According to DFT (r2SCAN), a configurationally random alloy of RuSi0.625Ge0.375 (No. 198) has a formation energy of -0.50 eV per atom.
According to PBE0, C on O's site next to P on Si's site in α-quartz SiO2 (P3221) (remark: the host may rearrange around C_O–P_Si(+3); C_O–P_Si(+3) may not be converged) has a transition level above valence band (+3/+1) of 1.35 eV.
At the DFT (r2SCAN) level, the orthorhombic Cr1 Fe1 P1(001) surface (No. 62) (Cr termination above P) shows an empty surface states below conduction bottom of 0.34 eV and a tensile surface stress averaged over directions of -0.1 N/m.
According to DFT (r2SCAN), the X2-Lu2SiO5(001) surface (No. 15) (Lu termination above O and O) has a surface energy of 1.48 J/m².
At the DFT (r2SCAN) level, electron self-trapping in hexagonal Ag5 K1 S3 (No. 190) (remark: no self-trapped carrier was found) shows a trapping energy of 0.00 eV.
According to r2SCAN+rVV10, the monoclinic C4H16I4N2O2Pb(001) surface (No. 14) (H termination above HI) has a surface energy of 0.19 J/m².
At the DFT (r2SCAN) level, the double perovskite Sr2NdSbO6(010) surface (O termination above O and SrO) shows an outer atoms move out from slab middle (O) of -0.41 Å.
According to DFT (r2SCAN), the monoclinic Ir1 O6 Rh1 Sr2(010) surface (No. 12) (Ir1 O6 Rh1 Sr2 termination above Ir1 O6 Rh1 Sr2) has a work function of 3.65 eV.
At the DFT (r2SCAN) level, the tetragonal Cd1 Cu2 Se4 Si1(001) surface (No. 121) (a half-occupied layer of Cu termination above 2 Se) shows a tensile surface stress averaged over directions of 0.1 N/m.
At the DFT (r2SCAN) level, the trigonal Mg1 O2 Zn1(11-20) surface (No. 156) (Mg1 O2 Zn1 termination above Mg1 O2 Zn1) shows a tensile surface stress averaged over directions of 1.3 N/m.
At the DFT (r2SCAN) level, the (101) surface of Np(P2S6)2 (I41/a) (ending in 2 S over S and P) shows a tensile surface stress averaged over directions of 0.2 N/m.
At the r2SCAN+rVV10 level, V_Co× in monoclinic C10H14Cl4CoN4 (No. 15) (Co-rich chemical potentials) shows a formation energy of 4.00 eV.
At the hybrid DFT (HSE06) level, F_O in rhombohedral BiAlO3 (remark: further charges may be stable) shows a transition level above valence band (+1/0) of 4.14 eV and a transition level below conduction band (+1/0) of 0.00 eV.
At the DFT (r2SCAN) level, V_Zn× in monoclinic Be2 Se3 Zn1 (No. 9) (Zn-rich chemical potentials) shows a formation energy of 3.80 eV.
At the r2SCAN with HSE06 band edges level, Cl on S's site in KAuS5 (Ibam) (site 8j at 0.07 0.16 0) shows a transition level above valence band (+1/0) of 0.90 eV, a transition level below conduction band (+1/0) of 1.72 eV, a transition level above valence band (0/-1) of 1.70 eV and a transition level below conduction band (0/-1) of 0.92 eV.
According to RPA+ on r2SCAN's orbitals, migration of the Ag interstitial in orthorhombic Si2N2O (charge state +1) (remark: this method missed its lab check) has a migration barrier (along [0 0 1]) of 0.72 eV.
According to DFT (r2SCAN), the orthorhombic Ca2 O4 Ru1(010) surface (No. 61) (O termination above Ca) has a surface energy of 1.17 J/m².
At the DFT (r2SCAN) level, a vacancy of O next to a vacancy of O in HfO2 (Pca21) shows a metastable transition level above valence band (+4/+3) of 2.99 eV, a metastable transition level above valence band (+3/+2) of 2.81 eV, a metastable transition level above valence band (0/-1) of 4.30 eV, a metastable transition level above valence band (-1/-2) of 4.41 eV, a metastable transition level above valence band (-2/-3) of 4.67 eV and a metastable transition level above valence band (-3/-4) of 4.50 eV.
At the r2SCAN with HSE06 band edges level, Bi_Zr in m-ZrO2 (remark: further charges may be stable) shows an emission width at 300 K (electron capture at charge +1) of 0.67 eV.
At the r2SCAN with HSE06 band edges level, Ca on Sr's site in Sr2CaO3 (P-3m1) (in the growth that favours it most) shows a formation energy with Fermi level at valence band top (charge 0) of 0.10 eV.
According to DFT (r2SCAN), the rhombohedral Mg3 O4 Zn1(01-15) surface (No. 166) (a half-occupied layer of Zn termination above O, from the bulk band edges) has an electron affinity of 1.16 eV.
At the r2SCAN+rVV10 level, the cubic Ca6 Se8 Zr1(100) surface (No. 225) (Se termination above Ca4Se2, from the bulk band edges) shows an ionization potential of 5.11 eV.
According to r2SCAN+rVV10, Sr2Ni2Zn (R-3m) has a theoretical layer band gap of 0.00 eV.
According to DFT (r2SCAN), the orthorhombic Nb2 O11 Te3(010) surface (No. 18) (O termination above Te) has a surface energy of 0.76 J/m².